Simulation summary

According to detailed balance with unit sticking on rev-vdW-DF2, SiBr3I adsorbed on Si-terminated C54-TiSi2(111) (remark: this method missed its lab check on binding energies) has a common logarithm of the desorption rate coefficient k_des in s⁻¹ at 200 °C of 12.0, a common logarithm of the desorption rate coefficient k_des in s⁻¹ at 300 °C of 12.8 and a common logarithm of the desorption rate coefficient k_des in s⁻¹ at 400 °C of 13.3.